Simulation summary

Q: What does ωB97M-V//ωB97X-D3(BJ) give for gaseous LaCl2 (name: lanthanum dichloride)?
A: The proportion of La 6s character in the vertically ionised molecular orbital is 55 %, the proportion of La 5d character in the vertically ionised molecular orbital is 35 %, the residual weight of the vertically ionized orbital after projecting out the occupied free-atom shells is 9 % and the RMS radius of the vertically ionized orbital is 2.2 Å.

Task: estimate the optB88-vdW//r2SCAN+rVV10 result for the reaction Ge-H* + GeCl4 → Ge-Cl* + GeHCl3 on Ge(100)-(2×1):H with one H per dimer atom (cell footprint 1.28 nm²) (remark: not checked against measurements).
Answer: reaction energy with the products still adsorbed, referenced to the separated reactants -0.76 eV, ΔE_rxn (separated reactants → separated products) -0.34 eV and energy of desorption of the volatile product 0.42 eV

Q: What does r2SCAN with semicore states give for an O atom (bonded to 1 Ga and 3 Zn at 1.87 to 2.09 Å) in amorphous Ga-Zn mixed oxide with a molar Ga-to-Zn ratio of 1:2 (quenched structure 2, no defects) (remark: such values missed their lab check; a learned potential made the glass)?
A: The C_Q (e²qQ/h) of ¹⁷O is -3.21 MHz.

Task: estimate the PBEsol + Boltzmann transport with a constant relaxation time result for MoAl12 (No. 204) (r2SCAN-relaxed structure) (remark: the same calculation in r2SCAN missed its lab check on Hall coefficients for a constant mean free path).
Answer: ordinary R_H (295 K, B → 0) -5.77 ×10⁻¹⁰ m³/C

Task: estimate the r2SCAN+rVV10 result for a vacuum-separated ZrO2 (001) slab containing 2 cation planes and constructed from the tetragonal structure (space group P42/nmc) (pristine surface, indexed using lattice parameters 3.6, 3.6 and 5.2 Å) (remark: not checked against measurements; the k-mesh can miss a band edge).
Answer: depth of the bulk conduction band minimum below the mean vacuum level of the two faces 2.88 eV

Q: What does HSE06 on r2SCAN geometries give for an In atom (bonded to 6 O; to 5 O without the defect; 2.65 Å from the defect) at interstitial H (charge -1; as a hydroxyl; nearest metals Zn at 2.5 Å, In at 2.7 Å, In at 2.9 Å, Zn at 3.0 Å and In at 3.4 Å) in underdense amorphous InGaZnO4 of density 5.24 g/cm³ (remark: such values missed their lab check, which had only other elements; a learned potential made the glass; the structure isn't a minimum in HSE06; it may ionize in a larger cell; metals trap two of the electrons, and in HSE06 such forms are almost never as stable as charge +1)?
A: The C_Q (e²qQ/h) of ¹¹⁵In is 353 MHz.

Q: What does PBE0-D3(BJ)//ωB97X-D3(BJ) give for the MoO2Br2···cyclo[OSiH2OSiH2] reactant complex leading to MoO2(OSiH2OSiH2Br)Br in the gas phase (singlet; second reactant: a molecular model of a siloxane ring of two Si; surface modeled: silica) (remark: not checked against measurements)?
A: The enthalpy minus the summed enthalpies of the isolated reactants, all at 298 K is -52.0 kJ/mol.

Task: estimate the rev-vdW-DF2//r2SCAN+rVV10 result for the reaction [C6H4N3]* + MoO2Cl2 → Cl* + [C6H4N3]MoO2Cl at a full inhibitor layer of benzotriazole (bound by benzotriazole + NH2* → C6H4N3* + NH3; 3.4 per nm²) on amorphous Si3N4 with 4.3×10¹⁴ cm⁻² NH2 and 4.3×10¹⁴ cm⁻² NH (cell footprint 1.16 nm²) (remark: not checked against measurements; an unconfirmed saddle; its edge-sharing tetrahedra may be unusually reactive; one patch of a glass that a learned potential made; the slab has a lower form).
Answer: apparent activation energy relative to the separated reactants 0.86 eV and energy barrier with respect to the adsorbed state 1.44 eV

Q: What does r2SCAN+rVV10 give for polar orthorhombic (Pca21) ZrO2 with Al on 6.25% of the cation sites and compensating vacancies on 1.56% of the O sites ((111) film at +1% biaxial strain, one quasi-random Zr30Al2O63 cell) (remark: not checked against measurements)?
A: The unit-cell edge length a is 5.287 Å, the unit-cell parameter b is 5.057 Å and the c lattice parameter is 5.074 Å.

Task: estimate the RPBE ΔSCF on r2SCAN+rVV10 geometries result for a surface Ni atom (bonded to H, 6 Al and 4 Ni; 0.2 Å below the adsorbate-free surface's top heavy atom) beside reacted B2H6 (split into B2H5 (on Al and Ni) and H (on Ni)) on bare NiAl(110) (coverage 1.08 per nm²) (remark: its lab check passed, but had no case like this; other products may be lower).
Answer: Ni 2p3/2 binding energy (referenced to the Fermi level, calibrated to one measured line) 852.72 eV and E_B(Ni 2p3/2) − E_B(substrate Ni 2p3/2) -0.16 eV

Q: What does RPA@PBEsol//r2SCAN+rVV10 give for AlMe2Cl adsorbed on α-cristobalite SiO2(101) with 4.9 Cl per nm² (intact molecule, surface coverage 0.61 nm^-2) (remark: not checked against measurements; counts from the monomer, though the vapour can be largely dimers; at best metastable, as a reacted form is lower in r2SCAN+rVV10)?
A: The adsorption energy (negative if bound) is -0.34 eV.

Task: estimate the B2GP-PLYP-D3(BJ)//ωB97X-D3(BJ) result for the gas-phase dissociative ionization e⁻ + ScI2 → ScI + I⁺ + 2 e⁻ (remark: not checked against measurements; includes a large, rough spin-orbit shift; a ground state's spin is unsure).
Answer: thermochemical threshold at 0 K 13.99 eV

Task: estimate the r2SCAN + T-matrix and Boltzmann transport result for an As-on-Al substitution in wurtzite AlN (No. 186) (uncharged defects, mean over crystal directions) (remark: this method missed its lab check).
Answer: κ_ph (T = 300 K, n_def = 1 × 10¹⁷ cm⁻³) 342 W/(m K), κ_ph (T = 300 K, n_def = 1 × 10¹⁸ cm⁻³) 327 W/(m K), lattice thermal conductivity κ_l (300 K, 1e19 defects/cm³) 255 W/(m K), lattice thermal conductivity at 300 K for a defect concentration of 1 × 10²⁰ cm⁻³ 119 W/(m K) and lattice thermal conductivity κ_L (300 K, 1e21 defects/cm³) 37.1 W/(m K)

Task: estimate the DFT-r2SCAN result for an O atom (neighbours Zn at 2.02 Å (which has 4 O), In at 2.09 Å (6 O), In at 2.11 Å (4 O), Zn at 2.15 Å (5 O); 2.71 Å from the defect) at an O vacancy (charge +1; the missing O was bonded to 4 In; nearest metals In at 1.9 Å, In at 2.1 Å, In at 2.5 Å, Zn at 2.9 Å and In at 2.9 Å) in amorphous In-Zn mixed oxide with a molar In-to-Zn ratio of 1:2 (remark: not checked against measurements; a learned potential made the glass; it may ionize in a larger cell; this form is never the stable one in HSE06).
Answer: A_iso(¹⁷O) -58.6 MHz, smallest-magnitude principal value of the ¹⁷O hyperfine tensor -48.9 MHz, intermediate-magnitude ¹⁷O A-tensor principal component -49.1 MHz and ¹⁷O hyperfine coupling A_zz (largest-magnitude principal value) -77.8 MHz

Q: What does ωB97M-V/SMD//B3LYP-D4 give for the aqueous cleavage of the Y-O bond of YF2(H2O)-OY(OH)2(H2O) (a cluster model of Y2O3) by HF2⁻ (3 further explicit waters, etchant at 1 mol/L, a path on which the metal first binds the new group) (remark: this method missed its lab check; rough, as its top isn't a saddle; the metal has fewer neighbors than in many solids, so may react far more easily than its film; the metal may hold too few waters; ωB97M-V's barriers on metals are below measured ones; forms with a further bridge, which can be much lower, were left out)?
A: The Gibbs energy of activation at 25 °C taken as the largest increase from the reactants or any preceding minimum is 40.2 kJ/mol and the log10 of the pseudo-first-order Eyring rate constant per bond in s⁻¹ at 25 °C and 1 mol/L etchant is 5.7.

Q: What does DFT-HSE06 give for the Ti_Hf defect in an MIM stack of orthorhombic Hf0.5Zr0.5O2 between TiN(111) electrodes with an excess of 5.6 O/nm² (depth 3.0 Å in the orthorhombic Hf0.5Zr0.5O2 film, measured from the electrode's outer plane at interface 1, site with 7 O nearest neighbors, 6.3×10¹³ cm⁻²) (remark: one site in one model; includes a false magnetism of the electrode; far spins add noise; a hybrid's energy for a metal is a doubtful reference; not checked against measurements)?
A: The formation energy at the electrode's Fermi level (against hcp Ti and hcp Hf) is -0.11 eV.

Q: What does ωB97M-V//ωB97X-D3(BJ) give for gaseous SbH2(NCO) (name: dihydrido(isocyanato)antimony) (remark: not checked against measurements)?
A: The ionization energy without geometry relaxation is 9.81 eV, the IE_ad is 9.42 eV, the adiabatic electron affinity is 0.85 eV and the anion vertical detachment energy is 2.22 eV.

Task: estimate the r2SCAN+rVV10 result for the reaction H* + H* → H2(g) (recombinative desorption) at the two atoms of one dimer (C-H and C-H) on H-covered diamond(001)-2×1 (cell cross-section 1.01 nm² parallel to the surface) (remark: not checked against measurements).
Answer: energy of reaction to the separated products 3.82 eV, energy of reaction to the adsorbed products (desorption not included) 3.77 eV and energy required to desorb the gaseous product 0.06 eV

Task: estimate the r2SCAN+rVV10 result for an Zn adatom on substrate-free graphene with a 5/7-ring tilt grain boundary of misorientation 21.8° (remark: not checked against measurements).
Answer: penetration barrier through the sheet from the landing site 6.96 eV

Q: What does scalar-relativistic ωB97M-V give for an isolated system of one neutral boron atom and one neutral antimony atom (lowest-energy electronic solution found, head-on encounter, energy as E_CM) (remark: not checked against measurements)?
A: The internuclear separation at closest approach for E = 1000 eV is 0.4026 Å and the internuclear separation at closest approach for E = 3000 eV is 0.2544 Å.

Task: estimate the r2SCAN molecular dynamics result for the recoil ejection of SiBr from the surface of Si(111), with one H on each top Si atom, then modified (H replaced by Br: 5.2 per nm²) (kick along the outward normal to the group SiBr as a whole, which has 3 Si-Si bonds to the surface and whose Si lies 2.23 Å below the highest atom, 1.15 nm² cell at 0 K, one trajectory after a recoil of 16.42 eV).
Answer: mag. moment on the SiBr (atomic spheres, 82.49 fs) 0.09 μB and mag. moment on the SiBr (atomic spheres, 95.69 fs) 0.02 μB

Q: What does r2SCAN ΔSCF on HSE06 geometries give for an added S atom (bonded to 1 H at 1.34 Å and 1 Si at 2.12 Å with an angle of 91°; 2.7 Å into the amorphous SiO2 from the interface) at a Si dangling bond (backed by three O) with added SH (charge 0; 3.3 Å into the amorphous SiO2 from the interface) in a stack of (001)Si/SiO2 structure (remark: atoms' shifts narrowly missed their lab check; one small model of the interface)?
A: The depth of the S 2p3/2 core level below the Si valence band maximum, calibrated using one measured XPS peak is 163.31 eV.

Q: What does LAK + Boltzmann transport with a constant mean free path give for cubic perovskite BaNbO3 (No. 221) (r2SCAN-relaxed structure) (remark: the same calculation in r2SCAN missed its lab check)?
A: The 1/(e·abs(mean R_H)) at 295 K is 1.93 ×10²² cm⁻³ and the carrier Hall mobility normalised to a mean free path of 1 nm at 295 K is 2.12 cm²/(V s).

Q: What does LAK on r2SCAN geometries give for a Ga atom (bonded to 4 O; 2.39 Å from the defect) at interstitial H (charge -1; as a hydroxyl; nearest metals Ga at 2.4 Å, In at 2.8 Å, In at 3.0 Å, In at 3.1 Å and In at 3.1 Å) in amorphous In-Ga-Zn oxide (In:Ga:Zn = 10:1:1) (remark: such values missed their lab check; a learned potential made the glass; metals trap two of the electrons, and in HSE06 such forms are almost never as stable as charge +1; includes a lasting rearrangement of the glass)?
A: The C_Q(⁷¹Ga) is 12.2 MHz.

Task: estimate the transition-state theory on CCSD(T)//PBE0-D3(BJ) result for the gas-phase reaction IrHF2 → IrF + HF (remark: not checked against measurements; the saddle lies below the separated products; spin-orbit coupling is treated only roughly; the program warned about an electronic state).
Answer: log10 k∞ (s⁻¹) at 200 °C -9.9, log10 k∞ (s⁻¹) at 300 °C -5.4 and log10 k∞ (s⁻¹) at 400 °C -2.2

Q: What does DD-PBE0 give for interstitial O in amorphous In-Ga-Zn-O with an In:Ga:Zn atomic ratio of 4:2:3 (site average, E_F at the conduction-band edge, referenced to ½O2) (remark: a learned potential made the glass; not checked against measurements, and a related check on crystals missed)?
A: The defect formation energy E^f[X^q] for q = 0 is 0.90 eV and the defect formation energy E^f[X^q] for q = -2 is -1.41 eV.

Q: What does r2SCAN ΔSCF on r2SCAN+rVV10 geometries give for a C atom (bonded to H, 2 C and Hf; one of 10 alike) of intact adsorbed HfCp2Me2 on O(2×1)/Mo(110) with threefold-hollow adsorption at θ_O = 0.5 (surface concentration Γ = 0.89 nm⁻²) (remark: not checked against measurements; at best metastable, as a reacted form is lower)?
A: The initial-state part of the C 1s shift (relative to C bonded to H, 2 C and Hf in gaseous HfCp2Me2, after adding the adsorbate-free surface's work function) is 1.82 eV.

Task: estimate the vdW-DF2 result for NH2 on the bare tungsten (110) surface (coverage 0.88 per nm², reacted: split into NH (on W) and H (on W), 1 N-H bond opened) (remark: the same calculation in r2SCAN+rVV10 missed its lab check; other products may be lower).
Answer: energy change on reactive adsorption of the gas-phase molecule (negative if exothermic) -4.11 eV

Task: estimate the rev-vdW-DF2 result for the elementary step CNH2* → CNH* + H* at the Al/Rh-terminated (110) surface of RhAl (remark: not checked against measurements).
Answer: surface reaction energy ΔE, each adsorbate in its own cell -0.09 eV

Q: What does DFT-r2SCAN give for the Σ21 (4-21)[11-2] symmetric tilt grain boundary in rock-salt MgO (remark: not checked against measurements)?
A: The ideal work of separation is 2.27 J m-2.

Q: What does r2SCAN-D4//ωB97X-D3(BJ) give for O⁺ fragment ion production via e⁻ + SiOBr2 → SiBr2 + O⁺ + 2e⁻ in the gas phase (remark: not checked against measurements)?
A: The thermochemical threshold at 0 K is 19.29 eV.

Task: estimate the PBEsol ΔSCF on r2SCAN+rVV10 geometries result for a surface Cu atom (bonded to 9 Cu, and to Si of the adsorbate; level with the adsorbate-free surface's top heavy atom; Cu-Cu 2.48 to 2.56 Å, Cu-adsorbate Si 2.53 Å; one of 2 alike) beside reacted Si2H6 (split into 2 × SiH3 (on Cu)) on adsorbate-free Cu(111) (surface concentration Γ = 1.14 nm⁻²) (remark: its lab check passed, but had no case like this; other products may be lower).
Answer: Cu 2p3/2 binding energy (referenced to the Fermi level, calibrated to one measured line) 932.75 eV and E_B(Cu 2p3/2) − E_B(substrate Cu 2p3/2) -0.06 eV